First-principles data

LC-ωPBE-D3(BJ)/SMD//B3LYP-D4 gives the Si–C cleavage reaction of Si(CH2SiH3)F2-CH2SiH3 (a cluster modeling SiC or SiCO) with HF in water (3 further explicit waters, etchant at 1 mol/L, associative path) (remark: this method missed its lab check) a product-complex free energy at 25 °C, referenced to the free reactants of -51.6 kJ mol⁻¹.